PBE+D3(BJ) predicts that TaMoS2Se2 (P-6m2) (-3% biaxial strain in the (0001) plane) has a relative change in the (0001) interplanar spacing of 0.956 %.

PBEsol predicts that ordered CdSe0.5Te0.5 (R3m) (+3% biaxial strain in the (0001) plane) has a relative change in the (0001) interplanar spacing of -2.528 %.

rev-vdW-DF2 predicts that CdCl2-type CoCl2 (R-3m) (-0.75% biaxial strain in the (0001) plane) has a relative change in the (0001) interplanar spacing of 0.490 %.

r2SCAN gives In6 N5 P1 (P3m1) (-1.6% biaxial strain in the (0001) plane) a relative change in the (0001) interplanar spacing of 1.181 %.

PBE gives ordered In1.5Al0.5O3 (R3) (+0.8% biaxial strain in the (0001) plane) a relative change in the (0001) interplanar spacing of -0.669 %.

PBEsol predicts that Ge6 Mn3 Nb3 Y1 (P6mm) (+1.6% biaxial strain in the (0001) plane) has a relative change in the (0001) interplanar spacing of -0.849 %.

PBEsol gives Al2PBi (R-3m) (+2.4% biaxial strain in the (0001) plane) a relative change in the (0001) interplanar spacing of -2.484 %.

PBE predicts that Au3 Cu1 Sn4 (P-3m1) (+2% biaxial strain in the (0001) plane) has a relative change in the (0001) interplanar spacing of -1.138 %.

PBEsol predicts that Al1 O8 Sc3 Zn2 (R-3m) (+2% biaxial strain in the (0001) plane) has a relative change in the (0001) interplanar spacing of -1.324 %.

PBE predicts that 2H-GaP (-1% biaxial strain in the (0001) plane) has a relative change in the (0001) interplanar spacing of 0.360 %.

PBE+D3(BJ) gives TiSnS2Se2 (P3m1) (-1% biaxial strain in the (0001) plane) a relative change in the (0001) interplanar spacing of 0.622 %.

rev-vdW-DF2 predicts that Ga1 Ge2 Sb1 Te5 (P3m1) (+2.4% biaxial strain in the (0001) plane) has a relative change in the (0001) interplanar spacing of -2.909 %.

PBE gives ordered Ta0.2Nb0.8C (R-3m) (+3% biaxial strain in the (0001) plane) a relative change in the (0001) interplanar spacing of -2.110 %.

rev-vdW-DF2 gives Bi2 Sb2 Sn1 Te7 (P3m1) (+2.4% biaxial strain in the (0001) plane) a relative change in the (0001) interplanar spacing of -2.668 %.

PBE+D3(BJ) gives MoCrS4 (P-6m2) (-1.2% biaxial strain in the (0001) plane) a relative change in the (0001) interplanar spacing of 0.454 %.

PBEsol predicts that Br1 Cl2 Na3 (P-6m2) (-1.5% biaxial strain in the (0001) plane) has a relative change in the (0001) interplanar spacing of 0.659 %.

PBE predicts that Cu1 Pb4 S4 Se4 (R3m) (+2.4% biaxial strain in the (0001) plane) has a relative change in the (0001) interplanar spacing of -1.983 %.

PBE+D3(BJ) predicts that Mo3 Re1 S4 Se4 (P3m1) (-1.5% biaxial strain in the (0001) plane) has a relative change in the (0001) interplanar spacing of 0.606 %.

PBE+D3(BJ) predicts that Ga3 In1 S1 Se3 (P3m1) (+0.8% biaxial strain in the (0001) plane) has a relative change in the (0001) interplanar spacing of -0.578 %.

rev-vdW-DF2 gives Hf1 S2 Te2 W1 (P-6m2) (-2% biaxial strain in the (0001) plane) a relative change in the (0001) interplanar spacing of 1.326 %.

PBEsol predicts that PdRuSi (P-62m) (-1% biaxial strain in the (0001) plane) has a relative change in the (0001) interplanar spacing of 1.455 %.

PBE predicts that breithauptite (NiSb) (P63/mmc) (-0.75% biaxial strain in the (0001) plane) has a relative change in the (0001) interplanar spacing of 0.644 %.

PBE+D3(BJ) predicts that TaTi3Se8 (P-3m1) (+3.6% biaxial strain in the (0001) plane) has a relative change in the (0001) interplanar spacing of -1.745 %.

PBEsol predicts that Al1 B1 N2 (P3m1) (+4.5% biaxial strain in the (0001) plane) has a relative change in the (0001) interplanar spacing of -1.712 %.